{"compound": "triclinic ordered ZnSnBiP₀.₅As₀.₅", "space_group": "P1", "method": "PET-MAD-S 1.6 (machine-learned potential)", "heat of formation [eV atom⁻¹]": -0.08}
{"compound": "hexagonal KLiTe", "space_group": "P6̄m2", "method": "PET-MAD-S 1.6+D3(BJ) (machine-learned potential)", "heat of formation [eV atom⁻¹]": -1.24}
{"compound": "rhombohedral In₇As₆Sb", "space_group": "R3m", "method": "r2SCAN", "heat of formation [eV atom⁻¹]": -0.36}
{"compound": "cubic LiAgO", "space_group": "F4̄3m", "method": "MACE-MPA-0+D3(BJ) (machine-learned potential)", "heat of formation [eV atom⁻¹]": -0.76}
{"compound": "tetragonal Y₃RuZn₂", "space_group": "P4/mmm", "method": "PBEsol", "heat of formation [eV atom⁻¹]": -0.35}
{"compound": "monoclinic PtPdTe₄", "space_group": "P2₁/c", "method": "r²SCAN+rVV10", "heat of formation [eV atom⁻¹]": -0.30}
{"compound": "tetragonal SrRh₂SiAs", "space_group": "I4mm", "method": "optB88-vdW", "heat of formation [eV atom⁻¹]": -0.86}
{"compound": "tetragonal ScHfGa₆", "space_group": "P4/mmm", "method": "MS2", "heat of formation [eV atom⁻¹]": -0.51}